compound  space group  system  experiment  method  remark  surface energy σ [J/m²]
PdCo2Mn  P4mm, No. 99  (110) surface, 7.8 Å film  -  revPBE  doubtful: it includes the strain energy of another functional's geometry  1.67
CoCu  P-6m2  (11-20) surface, 5.0 Å film  -  optB86b-vdW  doubtful: it includes the strain energy of another functional's geometry  2.28
B1 InN  -  (001) surface, 14.1 Å film  -  PW91  doubtful: it includes the strain energy of another functional's geometry  0.74
ordered Mg0.5Zn0.5O  P4/mmm, No. 123  (110) surface, 8.5 Å film  -  SevenNet-0 (machine-learned potential)  -  0.72
PdCo6  C2/m, No. 12  (100) surface, 11.7 Å film  -  PW91  doubtful: it includes the strain energy of another functional's geometry  2.75
ordered GaP0.5As0.5  P3m1, No. 156  (11-20) surface, 9.8 Å film  -  GGA-PBE  doubtful: it includes the strain energy of another functional's geometry  0.54
CoFeB  Fmmm, No. 69  (110) surface, 7.1 Å film  -  GGA-PBEsol  -  2.99
B2 CoGa  Pm-3m  (110) surface, 10.2 Å film  -  PET-OMat-S (machine-learned potential)  -  1.33
wurtzite ZnTe  P63mc, No. 186  (11-20) surface, 4.4 Å film  ZnTe (F-43m): surface energy 0.56 J/m² ((110) face, fracture energy, fracture experiments)  WC  doubtful: it includes the strain energy of another functional's geometry  0.25
Zn2CdMg2S5  R3m, No. 160  (11-20) surface, 5.9 Å film  -  r2SCAN+SOC  doubtful: it includes the strain energy of another functional's geometry  0.56
ZnGeN2  R3m  (11-20) surface, 8.1 Å film  -  PET-OMAD-S (machine-learned potential)  -  1.27
Si2C3  C2/m, No. 12  (001) surface, 16.9 Å film  -  LDA  doubtful: it includes the strain energy of another functional's geometry  1.71
In3Ni2  P-3m1, No. 164  (0001) surface, 10.6 Å film  -  LDA  doubtful: it includes the strain energy of another functional's geometry  1.31
fluorite-type PtSn2  Fm-3m  (111) surface, 3.7 Å film  -  AM05  doubtful: it includes the strain energy of another functional's geometry  0.67
SiO2  I-4, No. 82  (110) surface, 18.8 Å film  SiO2 (amorphous): mean surface energy 0.259 J/m² (296 K, surface in air, HF solution calorimetry)  GGA-PBEsol  doubtful: it includes the strain energy of another functional's geometry  1.69
SrZrO3  Pnma  (100) surface, 11.8 Å film  -  GGA-PBE  -  1.08
BiInCuZr  P4/nmm, No. 129  (100) surface, 6.3 Å film  -  PW91  doubtful: it includes the strain energy of another functional's geometry  0.83
Pb2Pd  I4/mcm, No. 140  (101) surface, 6.8 Å film  -  GGA-PBE  -  0.51
InBTeF4  F-43m, No. 216  (110) surface, 10.9 Å film  -  GGA-PBE  doubtful: the cells may differ in a second way, such as a distortion that only some of them made, so their differences needn't come from the stated change  -0.77
Rh2P  Fm-3m  (111) surface, 9.5 Å film  -  PET-OMAD-S (machine-learned potential)  -  1.93
CaZnBiF  P4/nmm  (100) surface, 8.4 Å film  -  PET-MAD-S 1.6 (machine-learned potential)  -  0.44
Sn2Mn  I4/mcm, No. 140  (101) surface, 6.2 Å film  -  GGA-PBEsol  -  1.01
beta-Sn3N4  -  (0001) surface, 5.2 Å film  -  vdW-DF  doubtful: it includes the strain energy of another functional's geometry  1.39
AlCoRhTi  P4mm, No. 99  (110) surface, 6.4 Å film  -  GGA-PBEsol  -  1.95